Simulation summary

r²SCAN+rVV10 run on Gd5CuBi3 (P6_3/mcm) finished: total spin magnetic moment with spin-orbit coupling = 39.74 μB per formula unit